Computed values

(101̄0)-oriented Sc₃RhCu₂ surface [P3̄m1], 7.8 Å thick
functional: r2SCAN
work function φ: 3.43 eV